DFT results

compound  symmetry  system  method  total energy per atom referenced to zero strain [meV atom⁻¹]  average in-plane normal stress (+ tensile, − compressive) [GPa]
Ni2Pd3CoFe2  Pmmm  (100) biaxial strain, ε = +3%  MACE-MPA-0 (machine-learned potential)  13.20  5.062